Computed values

- PtNi2Ga3 (P4/mmm): DFT-HSE06 theoretical band gap 0.00 eV
- O2Si (Ibam), -3.6% uniaxial strain along [100]: PBEsol+D3 theoretical band gap 5.80 eV; vs experimental value: unstrained O2Si (amorphous): band gap = 8.9 eV (approximate)
- CdHg3S6Zn2 (P3m1): DFT-HSE06 theoretical band gap 1.21 eV
- Al2AsGa3Sb4 (Imm2), +1.5% uniaxial strain along [010]: evGW0@r2SCAN theoretical band gap 0.94 eV